TiO2 (titanium dioxide) (space group P3221, trigonal) was studied in r2SCAN meta-GGA (remark: doubtful), where its harmonic mean of the directional hole effective masses equals 1.740 m0. Measurements on TiO2 (anatase, I41/amd) find a hole mass of 0.8 m_e.